Task: estimate the r²SCANh result for Cu16ZnGa6ZrB8S32 in #82.
Answer: cell volume per atom 16.4 Å³ per atom

Task: estimate the r²SCAN+rVV10 result for ZrOSe in #166.
Answer: net magnetic moment μ 0.00 μ_B/atom

Q: What does DFT (r2SCAN) give for Mg2Sn7As2Te8 in R-3m?
A: The cell volume per atom is 31.4 Å³ per atom.

Q: What does DFT (r2SCAN) give for a (001)-oriented KLi2Ti4Si8O24 surface in #2?
A: The WF is 4.28 eV.

Task: estimate the DFT (r2SCAN) result for Li5Mo7Si4N18 in #156 (remark: the magnetic order is undecided).
Answer: site magnetic moment (max.) 0.13 μ_B, spontaneous magnetization 0.03 T, absolute value of the spin polarization at E_F 26 % and energy gain of the FM state over the most stable alternative spin configuration 0.0 meV per magnetic atom

Task: estimate the DFT (r2SCAN) result for the gadolinium uranium oxide Gd2UO6 in #164.
Answer: net magnetic moment μ 0.00 μ_B/atom

Task: estimate the r²SCAN+rVV10 result for the lanthanum copper tin selenide La3CuSnSe7 in #173.
Answer: bulk modulus 55 GPa

Task: estimate the DFT (r2SCAN) result for the (0001) surface of Au2Ti4N3 in P-3m1.
Answer: r2SCAN-calculated energy of nondissociative adsorption of H2O -0.26 eV